Computed values

Calculations on an In atom (bonded to 6 O and 1 H; to 7 O without the defect; 2.03 Å from the defect) at an O vacancy holding two H (charge 0; as two H on metals; the missing O was bonded to 3 In and 1 Zn; nearest metals Zn at 1.9 Å, In at 2.2 Å, In at 2.2 Å, In at 2.3 Å and Ga at 3.1 Å) in InGaZnO4 quenched into the amorphous state at 3 K ps⁻¹ with r2SCAN (remark: such values missed their lab check, which had only other elements; a learned potential made the glass) yield a quadrupole coupling C_Q of ¹¹⁵In of 68 MHz and a field-gradient asymmetry η of 0.47. Calculations on an In atom (bonded to 6 O at 2.15 to 2.27 Å) in amorphous In-Ga-Zn oxide (In:Ga:Zn = 2:1:1) (defect-free, quenched sample 1) with LAK on r²SCAN geometries (remark: such values missed their lab check, which had only other elements; a learned potential made the glass) yield a quadrupole coupling C_Q of ¹¹⁵In of -137 MHz.